Computed values

A sheet of TiVO4 (+1.5% uniaxial strain in its plane, at right angles to a shortest lattice vector, other dimensions held) was studied in GGA-PBEsol, where its mean distance to the nearest neighbour equals 1.939 Å, its height between the outermost atoms equals 1.920 Å, its shortest distance from Ti to its first shell of neighbours equals 1.950 Å and its longest distance from Ti to its first shell of neighbours equals 1.987 Å.
K$_2$VNbO$_6$ (P4/mmm) (same cell size and shape as K$_2$TaNbO$_6$) was studied in GGA-PBEsol, where its mean distance to the nearest neighbour equals 2.124 Å and its mean distance from the V site to its 6 nearest neighbours equals 1.970 Å.
Within GGA-PBEsol, TiSi2-type titanium digermanide ([010], [001] shear strain component = +3.6%) is found to have a mean distance to the nearest neighbour of 2.604 Å, a shortest distance from Ti to its first shell of neighbours of 2.604 Å and a longest distance from Ti to its first shell of neighbours of 2.887 Å.
In$_2$GaAs$_3$ (P3m1) (same cell size and shape as In$_2$GaP$_3$) was studied in r²SCAN, where its mean distance to the nearest neighbour equals 2.470 Å and its mean distance from the As site to its 4 nearest neighbours equals 2.497 Å.
Within GGA-PBEsol, HfZr$_5$N$_6$ (P2/m) ((001)-plane biaxial strain: +2.4%, cell clamped out of plane) is found to have a mean distance to the nearest neighbour of 2.291 Å, a shortest distance from Zr to its first shell of neighbours of 2.297 Å and a longest distance from Zr to its first shell of neighbours of 2.342 Å.
HfNbTi2O8 (Pmmm) (-3.6% biaxial strain in the (001) plane, other dimensions held) was studied in r²SCAN, where its mean distance to the nearest neighbour equals 1.943 Å, its shortest distance from O to its first shell of neighbours equals 1.872 Å and its longest distance from O to its first shell of neighbours equals 2.019 Å.
Within r²SCAN, Pb$_3$Cd$_2$Se$_5$ (C2/m) ((001)-plane biaxial strain: +2%, cell clamped out of plane) is found to have a mean distance to the nearest neighbour of 2.892 Å, a shortest distance from Cd to its first shell of neighbours of 2.804 Å and a longest distance from Cd to its first shell of neighbours of 3.098 Å.
A two-dimensional structure of HgSbSeS$_2$ (in-plane ε$_{xx}$ = ε$_{yy}$ = +3.2%) was studied in GGA-PBEsol, where its mean distance to the nearest neighbour equals 2.415 Å, its height between the outermost atoms equals 5.268 Å and its shortest distance from S to its first shell of neighbours equals 2.359 Å.
MnFePdPt (Pmm2) (same cell size and shape as MnFePdNi) was studied in GGA-PBEsol, where its mean distance to the nearest neighbour equals 2.581 Å and its mean distance from the Pt site to its 12 nearest neighbours equals 2.609 Å.
Within GGA-PBEsol, V$_2$WNb$_2$C$_5$ (R-3m) ((0001)-plane biaxial strain: +2%, cell clamped out of plane) is found to have a mean distance to the nearest neighbour of 2.167 Å, a shortest distance from C to its first shell of neighbours of 2.134 Å and a longest distance from C to its first shell of neighbours of 2.237 Å.
Within r²SCAN, NaHgBr2 (R-3m) (on the lattice of NaAuBr2) is found to have a mean distance to the nearest neighbour of 2.888 Å and a mean distance from the Hg site to its 6 nearest neighbours of 3.035 Å.
TiSi$_3$O$_8$ (P-4m2) (same cell size and shape as GeSi$_3$O$_8$) was studied in r²SCAN, where its mean distance to the nearest neighbour equals 1.602 Å and its mean distance from the Ti site to its 4 nearest neighbours equals 1.760 Å.
Zr5C2N3 (C2/m) (+5.4% shear strain between [010] and [100]) was studied in GGA-PBE, where its mean distance to the nearest neighbour equals 2.258 Å, its shortest distance from N to its first shell of neighbours equals 2.248 Å and its longest distance from N to its first shell of neighbours equals 2.425 Å.
MgGeZn$_2$O$_4$ (P-42m) (same cell size and shape as MgCdZn$_2$O$_4$) was studied in GGA-PBE, where its mean distance to the nearest neighbour equals 2.033 Å and its mean distance from the Ge site to its 4 nearest neighbours equals 2.146 Å.
Within GGA-PBEsol, ordered InAs$_{0.2}$Sb$_{0.8}$ (R3m) (same cell size and shape as Ga$_5$AsSb$_4$) is found to have a mean distance to the nearest neighbour of 2.596 Å and a mean distance from the In site to its 4 nearest neighbours of 2.613 Å.
Within GGA-PBEsol, Ba$_3$ZrTi$_2$O$_9$ (P4/mmm) ([100], [001] shear strain component = +3%) is found to have a mean distance to the nearest neighbour of 2.148 Å, a shortest distance from Ti to its first shell of neighbours of 1.936 Å and a longest distance from Ti to its first shell of neighbours of 2.030 Å.